DFT results

## monoclinic zirconium(IV) oxide (P21/c), defect pair of a Cl atom occupying an O lattice site and a Ca atom occupying a Zr lattice site, charge -2, spin 1/2, on the O site with 3 Zr at a mean 2.09 Å, about C1 symmetry, nucleus: Zr with 7 O at 2.07 to 2.29 Å, 3.11 Å from the atom with the most spin
r2SCAN on HSE06 geometries results
remark: hardly checked against measurements for such a metal; much of the isotropic part may be the PAW potential's error; the isotropic part is numerically unsure by about 3 MHz; the orbital term is left out, and may be large; the isotropic part lacks core polarization; in a test radical the isotropic part was over 25% off the all-electron value
isotropic component of the ⁹¹Zr hyperfine tensor: 29.2 MHz